When Hg2Zn3O5 (Cmc21) is calculated with r2SCAN+rVV10, the D_calc is 8.23 g/cc, the energy relative to competing phases is 77 meV atom⁻¹, the cohesion energy is 3.18 eV atom⁻¹ and the total DOS at the Fermi energy is 0.01 per eV per atom.
We ran AFQMC on cohesion (against r2SCAN) on rhombohedral TeO3 (tellurium trioxide) (R-3c, No. 167) and found that its cohesive energy correction ΔE_coh from AFQMC is -0.07 eV atom⁻¹.
We ran r2SCAN+rVV10 on trigonal Y2NbS5 (P-3, No. 147) and found that its ΔE_f is -1.90 eV atom⁻¹.
We ran HSE06+D3 on monoclinic YSbSe4 (Pc, No. 7) and found that its theoretical direct band gap is 1.05 eV and its D_calc is 5.92 g/cc.
When AgGa2ZrO6 (P21/c) is calculated with DFT-r2SCAN, the D_calc is 5.74 g/cc, the energy relative to competing phases is 172 meV atom⁻¹ and the cohesion energy is 5.17 eV atom⁻¹.
When monoclinic Na2AuInAs2 (P21/m, No. 11) is calculated with r2SCAN+rVV10, the cell volume per atom is 22.3 Å^3/atom.
We ran r2SCAN+U on monoclinic CuFeO2 (cuprous ferrite) (Pc, No. 7) and found that its D_calc is 4.55 g/cc and its energy relative to competing phases is 149 meV atom⁻¹. Experiment gives CuFeO2 (delafossite, R-3m) a density of 5.52 g/cm³ (synthetic).
We ran DFT-r2SCAN on rhombohedral Cr3IrS6 (R-3, No. 148) and found that its theoretical bandgap is 0.66 eV.
We ran r2SCAN+U on monoclinic Cu2MoO5 (C2/m, No. 12) (remark: not an altermagnet) and found that its current spin polarization along the optimal direction is 0.00 %, its maximal altermagnetic spin-splitting energy is 0.00 eV and its average AM spin splitting is 0.000 eV.
We ran G0W0 from r2SCAN, before the exciton on NaCl-type lithium iodide and found that its theoretical E_g (G0W0, no excitonic correction) is 6.44 eV.
When Cr2GaGe (Cmcm) is calculated with DFT-r2SCAN, the magnetization M is 0.00 μ_B/atom.
We ran DFT-r2SCAN on tetragonal FeGa3 (iron trigallide) (P42/mnm, No. 136) and found that its D_calc is 7.08 g/cc and its cohesion energy is 3.40 eV atom⁻¹.